amorphous SiO2 with 4.1 OH per 100 Å² of surface, reaction Ru(tmm)(CO)3 → Ru(tmm)(CO)2* + CO (Ru(tmm)(CO)3 = tricarbonyl(trimethylenemethane)ruthenium) at a full inhibitor layer of methanesulfonic acid (bound by MeSO3H + OH* → CH3SO3* + H2O; 3.4 per nm²), less one molecule per cell,, 1.45 nm² surface unit cell, gas-phase pressure of 10 Pa by transition-state theory on HSE06-D3(BJ)//r2SCAN+rVV10 (remark: not checked against measurements; one patch of a glass that a learned potential made; the slab has a lower form; with estimated vibrations) -> activation energy of the reaction from the adsorbed state, from the local Arrhenius slope at 250 °C 1.88 eV, log10 of the forward rate constant from the adsorbed state (s⁻¹) at 250 °C -6.2, log10 of the reaction probability per impingement at T = 250 °C -16.4